Formula	Symmetry	Theory	Near-Fermi-level density of states (DOS, window half-width ≈ 0.4 eV) [states/eV per atom]
Y₂Pd₆P₃	P31m, trigonal	HISS	0.355